First-principles data

YCuO3 in Pbcm by HSE => a 3.753 Å, b 12.20 Å, cell parameter along the c axis 5.256 Å